Task: estimate the HSE06 on r2SCAN geometries result for an O atom (bonded to 2 Ga and 1 Zn; 2.95 Å from the defect) at interstitial H (charge -1; as H on metal; nearest metals In at 1.8 Å, Ga at 3.0 Å, Ga at 3.0 Å, In at 3.0 Å and Zn at 3.1 Å) in amorphous InGaZnO4 with a low mass density of 4.75 g cm⁻³ (remark: such values missed their lab check; a learned potential made the glass; usually not the lowest form at this charge).
Answer: ¹⁷O NMR quadrupolar coupling parameter C_Q 6.19 MHz